Calculated properties

In₂TeSe (P3m1), P3m1 order with 17% unlike pairs | TM (remark: doubtful: it includes the strain energy of another functional's geometry) | energy measured from that of the P6̄m2 ordering with an unlike-pair fraction of 33%: 0.123 meV per atom
ZrNbGaC (P3̄m1), P3m1 order with 0% unlike pairs | SG4 (remark: doubtful: it includes the strain energy of another functional's geometry) | energy measured from that of the P6̄m2 ordering with an unlike-pair fraction of 33%: 17.97 meV per atom